Computed values

With PBEsol, we obtain for CsKSn2O3 in C2 (on the lattice of CsKPb2O3) a static permittivity of 11.4.
With PBEsol, we obtain for BaCsP in P4/nmm, #129 (remark: doubtful) a static permittivity of 11.4.
Calculations on Mg$_4$CdS$_2$Se$_3$ in R3m, #160 with r2SCAN yield a static permittivity of 7.0.
With r2SCAN, we obtain for IrRbS$_2$ in P$\bar{3}$m1, #164 (with the lattice vectors of KIrS$_2$) a static permittivity of 9.3.
Calculations on ZrGeO$_4$ in I4$_1$/amd, #141 with r2SCAN yield a static permittivity of 14.6.
With r2SCAN, we obtain for Cs2LiAlCl6 in Fm-3m (at 1 GPa) a static permittivity of 13.8.
Calculations on LuAcNa$_2$S$_4$ in P2/m, #10 with PBEsol yield a static permittivity of 15.8.
Calculations on La$_2$Br$_4$ICl in Amm2, #38 (under an applied pressure of 4 GPa) with PBEsol yield a static permittivity of 9.8.
Calculations on CdMg4O5 in I-4m2 with r2SCAN yield a static permittivity of 6.5.
With PBEsol, we obtain for Al$_3$Ga$_2$InP$_6$ in P$\bar{4}$m2, #115 a static permittivity of 11.8.
Calculations on BeZn4Se4Te in Imm2 with r2SCAN yield a static permittivity of 9.6.
With PBEsol, we obtain for AgAuS$_4$ in P2/c, #13 (remark: doubtful) a static permittivity of 17.6.